Simulation summary

Task: estimate the HISS result for Cd substituting for Au in Ti2VAu (P4/mmm) (1 in 8).
Answer: average DOS within approximately ±0.4 eV of the Fermi level 0.721 states/eV per atom

Task: estimate the HSE06 result for the (001) surface of PtSbAs (P21/c) (9.4 Å film).
Answer: workfunction 4.95 eV